Simulation summary

compound, case, functional, remark, result
a-HfO₂ (6.7 OH/nm²), "reaction O-H* + Hf(NMe2)4 → O-Hf(NMe2)3* + HNMe2 (Hf(NMe2)4 = tetrakis(dimethylamido)hafnium) at a full inhibitor layer of HCOOH (bound by HCOOH + OH* → CHO2* + H2O; 6.7 per nm²), less one molecule per cell,, 1.19 nm² cell", rev-vdW-DF2//r2SCAN+rVV10, "not checked against measurements; one patch of a glass that a learned potential made; other bonds change too; the inhibitors move aside, over an unknown barrier", E(adsorbed products) − E(separated reactants) -1.05 eV; reaction energy from the separated reactants to the separated products -0.69 eV
clean TiN(100) surface, "reaction C2F3O2* + H2 → CF3COOH + H* at a full inhibitor layer of CF3COOH (bound by CF3COOH → C2O2F3* + ½ H2; 5.6 per nm²), 1.78 nm² cell", r2SCAN+rVV10, this method missed its lab check on layers' densities and losses; a higher saddle may lie on the way, "activation barrier from the adsorbed state 1.57 eV; transition-state level, with the zero of energy at the separated reactants 1.54 eV"
clean Ru(0001) surface, "bis(cyclopentadienyl)cobalt adsorbed on a full inhibitor layer of bis(dimethylamino)dimethylsilane (bound by SiMe2(NMe2)2 → SiC6H17N2* + ½ H2; 1.9 per nm²), 1.57 nm² cell", r2SCAN+rVV10, not checked against measurements, "molecular E_ads, negative for exothermic adsorption -0.74 eV"
α-cristobalite SiO2(101) with 4.9 single silanols per nm², "reaction O-H* + Ru(PhEt)(Et-chd) → O-Ru(PhEt)(Et-chd·H)* (Ru(PhEt)(Et-chd) = (1-ethyl-1,4-cyclohexadiene)(ethylbenzene)ruthenium), 1.63 nm² cell, gas at 10 Pa", transition-state theory on optB88-vdW//r2SCAN+rVV10, "r2SCAN+rVV10 missed its lab check on sticking probabilities; a lower path may exist; the product can fall back, so it assumes a further step that takes 1 s", "log10(r_net / s⁻¹) per site at 150 °C, competing reactions neglected -7.9; log10(r_net / s⁻¹) per site at 250 °C, competing reactions neglected -9.4; log10(r_net / s⁻¹) per site at 350 °C, competing reactions neglected -10.4; log10(r_net / s⁻¹) per site at 450 °C, competing reactions neglected -11.1"
clean W(110) surface, "reaction [C8H18O3P]H* + MoCl5 → [C8H18O3P]MoCl4* + HCl at a full inhibitor layer of octylphosphonic acid (bound by OctPO3H2 → PC8H18O3* + ½ H2; 5.4 per nm²), 1.48 nm² cell, gas at 10 Pa", transition-state theory on optB88-vdW//r2SCAN+rVV10, "not checked against measurements; each molecule is taken to wait as the bound ion; from a constrained structure, not a true saddle; the adsorbed precursor is ionized, so this holds only at about one per cell; with estimated vibrations", "log10 of the first-order rate constant for reaction of the adsorbed species, in s⁻¹, at 400 °C -15.5"